Calculated properties

- (111) slab in vacuum with 5 cation layers cleaved from bulk cubic HfO2 (space group P-43m), at +1.5% biaxial strain, bare, held to its symmetry: r2SCAN+rVV10 (remark: not checked against measurements) xx component of the bulk stress tensor at equal strain (x along the 7.27 Å in-plane cell vector, positive for tension) 4.19 GPa, tension-positive in-plane stress of the strain-matched bulk at right angles to the 7.27 Å cell edge 4.20 GPa, magnitude of the in-plane shear stress along the 7.27 Å cell edge in the bulk crystal at the same strain 0.00 GPa